Calculated properties

We ran r²SCAN on Pd on Al's site in α-Al2O3 (space group R-3c) (charge +1) (remark: such values missed their lab check, which had only other elements) and found that its initial-state chemical shift of the aluminum 2p binding energy for one atom 2.7 Å from the centre of the defect, referenced to the perfect lattice is 0.74 eV, its initial-state chemical shift of the Al 2p binding energy with respect to the defect-free host, averaged over 3 atoms located 2.8 Å from the center of the defect is 0.45 eV and its initial-state chemical shift of the Al 2p binding energy with respect to the defect-free host, averaged over 2 atoms located 3.3 Å from the center of the defect is 0.32 eV.
When P_Al in wurtzite AlN (defect charge of 0) is calculated with r²SCAN (remark: such values missed their lab check, which had only other elements), the average initial-state Al 2p core-level shift (CLS, binding-energy scale) from pristine bulk for 3 atoms in the shell 3.1 Å from the defect center, lower in value of the shell's 2 environments is 0.14 eV, the initial-state Al 2p core-level binding energy shift relative to the pristine crystal, averaged over 6 atoms at 3.1 Å from the defect center (higher value of 2 inequivalent site types at that distance) is 0.42 eV, the initial-state chemical shift of the aluminum 2p binding energy for one atom 3.2 Å from the centre of the defect, referenced to the perfect lattice is -0.40 eV and the initial-state chemical shift of the aluminum 2p binding energy for one atom 4.8 Å from the centre of the defect, referenced to the perfect lattice is -0.32 eV.